{"compound": "orthorhombic AlGa2P3", "space_group": "#44", "system": "at 8 GPa", "method": "GGA-PBEsol", "V/N [Å³/atom]": 18.7}
{"compound": "trigonal CrNbS2Se2", "space_group": "#156", "system": "on the lattice of CrVS2Se2", "method": "optB88-vdW", "remark": "doubtful", "computed band-gap energy [eV]": 0.00}
{"compound": "ZrWO5", "space_group": "I4mm", "system": "at 20 GPa", "method": "HSE06@PBE", "computed lowest direct bandgap [eV]": 3.380}
{"compound": "orthorhombic Pb2InPO6", "space_group": "#25", "method": "r2SCAN+rVV10", "remark": "doubtful", "directional harmonic mean hole mass ⟨1/mh*⟩⁻¹ [m₀]": 0.482}